Calculated properties

| Compound | Space group | System | Method | Remark | Result |
|---|---|---|---|---|---|
| TiV2 | Fd-3m | - | PBEsol | - | average DOS within approximately ±0.2 eV of the Fermi level 2.589 states/eV per atom; elastic constant C11 155.9 GPa; elastic constant C12 160.4 GPa; elastic constant C44 -4.08 GPa |
| 1T-TiSe2 | P-3m1 | +3.6% uniaxial strain along [11-20], other dimensions held | r2SCAN+D3(BJ) | - | mean nearest-neighbor separation 2.542 Å; shortest bond length from Ti to its first coordination sphere 2.542 Å; first-shell Ti bond distance (max.) 2.571 Å |
| calcium palladium selenide Ca2PdSe | R-3m | - | PBEsol on HSE06 bands with spin–orbit coupling | - | directionally averaged electron mobility at 300 K 809.6 cm²/Vs; electron mobility in the ab plane at 300 K 1044 cm²/Vs; μn (∥ c, T = 300 K) 340.4 cm²/Vs |
| francium silver copper telluride FrAgCu2Te2 | C2/m | - | PBEsol | - | average electron effective mass 0.32 m_e |
| MnCo2Pb | Fm-3m | - | HSE06 | - | computed electronic band gap 0.00 eV |
| La3YO4F4 | I4mm | - | PBEsol | doubtful | average electron effective mass 2.67 m_e |
| HfRhNiZn intermetallic | I-4m2 | - | LDA | - | average volume per atom 13.8 Å3/atom |
| Rb2AgRhF6 | Fm-3m | - | PET-MAD-S 1.6 (machine-learned potential) | - | average volume per atom 16.5 Å3/atom |
| scandium aluminum oxide Sc2AlO | P63/mmc | - | optB86b-vdW | - | E_f -1.80 eV per atom |
| ZnCd2Al2Se6 | P1 | - | r2SCAN | - | a 7.132 Å; b-axis length 7.145 Å; c 7.736 Å; ρ 4.668 g/cm³; mean nearest-neighbor separation 2.430 Å |
| CrTiSiC3 | P3m1 | - | MACE-MPA-0 (machine-learned potential) | - | isotropic shear modulus μ (Hill approximation) 64.29 GPa; E_VRH 168.3 GPa; elastic constant C11 256.2 GPa; elastic constant C12 109.3 GPa; elastic constant C13 82.03 GPa; elastic constant C33 261.3 GPa |
| thallium potassium indium chloride TlK2InCl4 | P2/m | - | r2SCAN | doubtful | directionally averaged hole effective mass (harmonic mean) 3.031 m_e |